Calculated properties

La2Pd4AuSb3 (space group P-4m2) was studied in PBEsol, where its lattice parameter a equals 4.535 Å and its lattice parameter c equals 10.54 Å.
Cadmium substituting for zinc (Cd_{Zn}) (next to 2 Au, 6 Mg and 2 Zn) in Mg3Au2Zn4 (space group C2/m) (1 out of 16) was studied in r2SCAN, where its lattice parameter a equals 12.99 Å, its b-axis length equals 4.357 Å, its lattice parameter c equals 5.763 Å, its ⟨d⟩ from the doped site to its 10 NNs equals 2.946 Å and its relative variation of the volume per atom equals -1.357 %.
Si substituting for As in AlB2PAs2 (space group Imm2) (1 in 18) was studied in r2SCAN, where its lattice parameter a equals 3.499 Å, its b-axis length equals 10.57 Å, its lattice parameter c equals 5.103 Å, its ⟨d⟩ from the doped site to its 3 NNs equals 2.069 Å and its relative variation of the volume per atom equals -0.323 %.
Within HSE06, barium substituting for potassium (Ba_{K}) in K2B2S7 (space group P-1) (1 out of 8) is found to have a lattice parameter a of 6.867 Å, a b-axis length of 8.274 Å, a lattice parameter c of 10.60 Å, a ⟨d⟩ from the doped site to its 10 NNs of 3.389 Å and a relative variation of the volume per atom of -0.071 %.
Within PBEsol, iridium substituting for rhodium (Ir_{Rh}) in RhCo2Ni3Al6 (space group P4mm) (1 out of 4) is found to have a lattice parameter a of 2.867 Å, a lattice parameter c of 17.29 Å, a ⟨d⟩ from the doped site to its 14 NNs of 2.714 Å and a relative variation of the volume per atom of 0.120 %.
Cu2CrSe4 (space group I-42m) was studied in r2SCAN+rVV10, where its lattice parameter a equals 5.379 Å and its lattice parameter c equals 10.55 Å.
Arsenic substituting for zinc (As_{Zn}) in ZnN6 (space group C2) (1 out of 4) was studied in PBEsol, where its lattice parameter a equals 11.05 Å, its b-axis length equals 5.802 Å, its lattice parameter c equals 7.940 Å, its ⟨d⟩ from the doped site to its 4 NNs equals 2.258 Å and its relative variation of the volume per atom equals 5.408 %.
Magnesium substituting for titanium (Mg_{Ti}) in D022 TiAl3 (11.1% Mg substitution) was studied in r2SCAN, where its lattice parameter a equals 3.850 Å, its lattice parameter c equals 8.529 Å, its ⟨d⟩ from the doped site to its 12 NNs equals 2.871 Å and its relative variation of the volume per atom equals 1.001 %.
Te substituting for Br (next to 2 Na and 4 Tl) in NaTl3Br4 (space group Cmmm) (6.25% Te) was studied in r2SCAN, where its lattice parameter a equals 9.360 Å, its b-axis length equals 12.90 Å, its lattice parameter c equals 4.563 Å, its ⟨d⟩ from the doped site to its 6 NNs equals 3.249 Å and its relative variation of the volume per atom equals -0.960 %.
Au4AgIn3Bi2 (space group P3m1) was studied in PBEsol, where its lattice parameter a equals 4.469 Å and its lattice parameter c equals 13.68 Å.
Within r2SCAN, Br substituting for S (site 2 of 3) in Cu3AsS4 (space group Pmn21) (1 in 16) is found to have a lattice parameter a of 7.359 Å, a b-axis length of 6.413 Å, a lattice parameter c of 6.282 Å, a ⟨d⟩ from the doped site to its 4 NNs of 2.608 Å and a relative variation of the volume per atom of 2.396 %.
Bismuth substituting for tellurium (Bi_{Te}) (site 5 of 5) in ordered ZnSe0.375Te0.625 (space group Cm) (10% Bi substitution) was studied in r2SCAN, where its lattice parameter a equals 28.74 Å, its b-axis length equals 4.160 Å, its lattice parameter c equals 7.317 Å, its ⟨d⟩ from the doped site to its 4 NNs equals 2.656 Å and its relative variation of the volume per atom equals 0.313 %.
Within r2SCAN, LaRhCoAs2 (space group P4/nmm) is found to have a lattice parameter a of 4.242 Å and a lattice parameter c of 9.628 Å.
Within r2SCAN, TaW4Mo (space group P2_1/m) is found to have a lattice parameter a of 5.524 Å, a b-axis length of 4.497 Å, a lattice parameter c of 7.799 Å, a density of 17.35 g/cc, an average nearest-neighbor distance of 2.729 Å and an angle between the a and c axes of the conventional cell of 90.02 degrees.
Within r2SCAN, antimony substituting for selenium (Sb_{Se}) (site 2 of 2) in ordered PbS0.5Se0.5 (space group Pmmm) (1 out of 6) is found to have a lattice parameter a of 4.299 Å, a b-axis length of 6.064 Å, a lattice parameter c of 13.02 Å, a ⟨d⟩ from the doped site to its 6 NNs of 3.106 Å and a relative variation of the volume per atom of 0.830 %.
Pb2ZrTiO6 (space group Cm) was studied in r2SCAN, where its lattice parameter a equals 5.967 Å, its b-axis length equals 5.805 Å and its lattice parameter c equals 7.977 Å.